| compound | space group | functional | K_0 [GPa] |
|---|---|---|---|
| Ti3WCN3 | P4/mmm | PBEsol | 323 |
| HfPd6In | P4/mmm | PET-OMat-S (machine-learned potential) | 154 |
| ordered W0.5Mo0.5Rh | Cmmm | PET-OMAD-S (machine-learned potential) | 267 |
| LiZrPdIn | F-43m | PBEsol | 117 |
| SrGa2Bi | P4/mmm | PET-MAD-S 1.6 (machine-learned potential) | 38 |
| BaTiP2S8 | P-3 | PBEsol | 37 |
| Y2PtAg | Fm-3m | PBEsol | 99 |
| TaRuCu4 | F-43m | r2SCAN | 222 |
| Cu2HgGeS2Te2 | Fmm2 | PBEsol | 63 |
| Pt4SO3 | I-42m | PBEsol | 188 |
| Au3Ag2In | P-6m2 | HSE12s | 95 |
| HgTlGaSnBr4 | Cm | PET-MAD-S 1.6 (machine-learned potential) | 14 |
| ScPtCoIn | F-43m | PBEsol | 150 |
| Li2SnSSe2 | Imm2 | PBEsol | 31 |
| Sc4S2TeSeH4 | C2/m | PBEsol | 100 |
| ScPdIn5 | P4/mmm | PBEsol | 75 |
| Pb2AsI | R3m | MACE-MPA-0 (machine-learned potential) | 28 |
| YVS4 | I41/amd | PBEsol | 61 |
| W2IrCo | I4/mmm | HSE06 | 341 |
| AlPSe4 | I-4 | PBEsol | 22 |
| ordered Rb0.5K0.5TlBr0.5Cl1.5 | Pm | PBEsol | 19 |
| K2HfWO6 | Fm-3m | PET-OMAD-S (machine-learned potential) | 179 |
| TiMnRhSi | F-43m | MACE-MPA-0 (machine-learned potential) | 214 |
| Sc2HfIr2 | P-3m1 | HSE12s | 146 |
| ZnBiP | I2_12_12_1 | HSE06 | 43 |
| Sn7Ge3PbSi | P3m1 | PET-MAD-S 1.6 (machine-learned potential) | 46 |
| Cu2ZnSiSSe3 | Cm | PBE0 | 70 |
| ordered Sn0.1Ge0.9 | Cm | MACE-MPA-0 (machine-learned potential) | 67 |
| IrCu3Al2 | Cmmm | PBEsol | 167 |
| SrPdAuSi2 | I-4m2 | vdW-DF2 | 69 |
| TiPt5 | Cmmm | EAM (force field) | 240 |
| Na3AgBr3I | Pm-3m | PBE0 | 23 |